Computed values

WMoSe2Te2 in P-6m2, (0001)-plane biaxial strain: -0.5% by PBE+D3(BJ) → energy relative to the unstrained cell 0.718 meV/atom, mean in-plane stress, positive in tension -0.982 GPa
Ba2TiSnO6 in P4/mmm, (110)-plane biaxial strain: +3% by PW91 → energy relative to the unstrained cell 20.97 meV/atom, mean in-plane stress, positive in tension 7.566 GPa
Bi3SbTe6, sheet, +2% uniaxial strain along a shortest lattice vector by PET-MAD-S 1.6+D3(BJ) (machine-learned potential) → energy relative to the unstrained cell 1.736 meV/atom, uniaxial stress, positive in tension 0.843 N/m
PtCu6 in R-3m, (0001)-plane biaxial strain: -2% by PET-OMat-S (machine-learned potential) → energy relative to the unstrained cell 9.511 meV/atom, mean in-plane stress, positive in tension -6.388 GPa
Ga5As4Sb in R3m, -2% biaxial strain in the (10-10) plane by MACE-MPA-0 (machine-learned potential) → energy relative to the unstrained cell 7.019 meV/atom, mean in-plane stress, positive in tension -2.331 GPa
CdZnTeSe in R3m, +1.2% [1-100]/[0001] shear strain by PET-OMAD-S+D3(BJ) (machine-learned potential) → energy relative to the unstrained cell 0.179 meV/atom, shear stress 0.177 GPa
cubic LaAlO3 in Pm-3m, -1.5% uniaxial strain along [111] by PBEsol → energy relative to the unstrained cell 3.080 meV/atom, uniaxial stress, positive in tension -5.846 GPa
rutile germanium dioxide, uniaxially strained by -0.75% along [110] by PBE → energy relative to the unstrained cell 0.739 meV/atom, uniaxial stress, positive in tension -2.825 GPa